First-principles data

formula & space group & case & method & result \\
\hline
orthorhombic BaCu2Al(010) slab & #59 & 6.9 Å thick & DFT (PBEsol) & calculated electronic band gap 0.0 eV \\
GdFeO3-type BiMnO3(100) slab & - & 8.4 Å thick & r2SCAN meta-GGA & magnetic moment per atom 0.8 μ_B/atom \\